Simulation summary

At the RPBE level, In solute at the Σ7(213̄0)[0001] STGB in hcp Ru (one impurity atom per 0.61 nm²) (remark: the same calculation in r2SCAN missed its lab check) shows a segregation energy from a substitutional site in bulk Ru (negative if bound) (most stable site) of -1.75 eV.